{"compound": "hafnium trisulphide (HfS3)", "space_group": "P2_1/m, monoclinic", "system": "-3% [100] uniaxial strain", "method": "TASK", "electron effective mass m* [m_0]": 0.63}